First-principles data

| Formula | System | Method | Remark | Lowest removal energy found among the sites, with any ligands supplied by the surface [eV] |
|---|---|---|---|---|
| initially clean Ir(111) after adsorption of 3.9 I atoms per nm² | removal of one surface atom as Ir(g), cell area 0.76 nm² | rev-vdW-DF2//r²SCAN+rVV10 | not checked against measurements; an upper bound | 8.70 |
| initially clean Al(100) after adsorption of 3.1 Cl atoms per nm² | removal of one surface atom as AlCl3(g), cell area 1.27 nm² | r²SCAN+rVV10 | not checked against measurements; a rebuilt layer, which a real surface needn't reach; an upper bound | 1.66 |